According to r2SCAN+rVV10, Au2InSbSe4 (P1, no. 1) has a centre of gravity of the occupied Sb 5s states with respect to the top of the valence band of -8.56 eV, a Sb 5p orbital occupancy per atom of 2.5, a Se 4p orbital occupancy per atom of 4.5 and a centre of gravity of the occupied Se 4p states with respect to the top of the valence band of -2.94 eV.
At the r2SCAN+U level, InPuF6 (Fm-3m, no. 225) shows an atomic volume of 20.9 Å3/atom.
According to r²SCAN, K2PdF6 (P-3m1, no. 164) has a main component Vzz of the EFG tensor at K of 0.084 ×10²¹ V/m², an asymmetry parameter of the electric field gradient at K of 0.00, a modulus of the potassium nuclear quadrupole coupling e²Qq/h of 0.122 MHz, a highest NQR transition frequency for K of 0.061 MHz, a main component Vzz of the EFG tensor at F of 21.7 ×10²¹ V/m² and an asymmetry parameter of the electric field gradient at F of 0.06.
At the r²SCAN level, Ag4AuZn3 (Pmm2, no. 25) shows an interband contribution to ε2 at 0.5 eV of 94, an interband contribution to ε2 at 0.75 eV of 43, an interband contribution to ε2 at 1 eV of 22, an interband contribution to ε2 at 1.25 eV of 18, an interband contribution to ε2 at 1.5 eV of 14 and an interband contribution to ε2 at 2 eV of 7.9.
At the r2SCAN+U level, MgNiP2O7 (P-1) shows a bulk modulus B of 120 GPa.
At the r²SCAN level, Er3Cu4Sn4 (Immm, no. 71) shows an average interband contribution to Im(ε) in the 800–2500 nm range of 21.
According to r2SCAN+U, DyMnO3 (Pnma) has a Dy 5d orbital occupancy per atom of 1.2, a centre of gravity of the occupied Dy 5d states with respect to the top of the valence band of -4.40 eV, a Mn 3d orbital occupancy per atom of 4.9, a centre of gravity of the occupied Mn 3d states with respect to the top of the valence band of -4.25 eV, an O 2p orbital occupancy per atom of 5.0 and a centre of gravity of the occupied O 2p states with respect to the top of the valence band of -3.85 eV.
According to r²SCAN, Ca2Si5N8 (Cc, no. 9) has a single-crystal elastic constant C46 of -6.0 GPa.
According to r²SCAN, Mg14CoBi (P-6m2, no. 187) has a closest Mg–Co contact distance of 2.98 Å, a smallest magnesium–magnesium separation d_min of 3.02 Å and a closest Mg–Bi contact distance of 3.15 Å.
At the r2SCAN with spin–orbit coupling level, Zr4FeSi (P4/mcc, no. 124) shows a magnetocrystalline anisotropy constant of -0.74 MJ/m³, a magnetic anisotropy energy (MAE) of -0.53 meV per magnetic atom and a net spin magnetization of 0.08 T.
At the r²SCAN level, LaNiGa2Al4 (P4/mmm) shows a main component Vzz of the EFG tensor at Al of 2.34 ×10²¹ V/m², an asymmetry parameter of the electric field gradient at Al of 0.15, a modulus of the aluminum nuclear quadrupole coupling e²Qq/h of 8.31 MHz and a highest NQR transition frequency for Al of 2.48 MHz.
At the r²SCAN level, CaMg5Zn2 (Immm, no. 71) shows a modulus of the zinc nuclear quadrupole coupling e²Qq/h of 10.3 MHz and a highest NQR transition frequency for Zn of 3.07 MHz.
At the r²SCAN level, Hf2CTe (R3m, no. 160) shows a modulus of rigidity of 108 GPa, an E of 262 GPa, a Poisson's coefficient ν of 0.21, a calculated density of 11.8 g/cm3, a bulk modulus −V(∂P/∂V) of 150 GPa and a Ranganathan–Ostoja-Starzewski anisotropy index of 0.02.
At the r2SCAN+rVV10 level, C12H17MnN3 (P-1, no. 2) shows a magnetic moment of 0.00 μB per atom.
At the r²SCAN level, Sr3Mg2Cu2As4 (P-3m1, no. 164) shows an electron DOS mass mde of 1.5 m_e, a 300 K effective density of conduction-band states NC of 4.4e+19 cm^-3, an energy separation to the next conduction band of 0.05 eV, an effective mass (holes) of 0.31 m_e, a mh* (DOS) of 0.85 m_e and a Nv at 300 K of 2e+19 cm^-3.
According to r²SCAN, YCoSn3 (Cmmm, no. 65) has an average Bader volume of Y of 17.6 Å³, an average Bader volume of Co of 16.7 Å³ and an average Bader volume of Sn of 27.0 Å³.